Within PBE+U, Ca₃ScNiO₆ (No. 167) is found to have a formation energy of -2.93 eV atom⁻¹.
CsAgO (No. 139) (started as I4/m) was studied in LDA, where its formation energy equals -0.89 eV atom⁻¹.
Within PW91, ReSSe (P-3m1) (remark: doubtful: it includes the strain energy of another functional's geometry) is found to have a formation energy of -0.20 eV atom⁻¹.
Within PBE, La₂Ni₂I (No. 187) is found to have a formation energy of -0.74 eV atom⁻¹.
Within optB88-vdW, Hf₂CN (No. 6) (remark: doubtful: it includes the strain energy of another functional's geometry) is found to have a formation energy of -1.72 eV atom⁻¹.
Within PBE+D3(BJ), ReMoSSe3 (P3m1) is found to have a formation energy of -0.46 eV atom⁻¹.
ordered TlInI₀.₅Cl₀.₅Br (No. 99) was studied in PW91 (remark: doubtful: it includes the strain energy of another functional's geometry), where its formation energy equals -0.78 eV atom⁻¹.
Within PET-OMat-S (machine-learned potential), antiperovskite Fe₃ZnC is found to have a formation energy of -0.02 eV atom⁻¹.
Within PBE, Ga₃P₂As (No. 9) is found to have a formation energy of -0.39 eV atom⁻¹.
As measured, HfO2 (phase not stated) has a formation enthalpy of -1114 kJ/mol (298 K). Within r2SCAN, HfO₂ (No. 154) is found to have a formation energy of -3.51 eV atom⁻¹.
Within r2SCAN, Mg₃GaN (No. 221) is found to have a formation energy of -0.48 eV atom⁻¹.
GaNbC₂ (No. 186) was studied in r2SCAN, where its formation energy equals 0.15 eV atom⁻¹.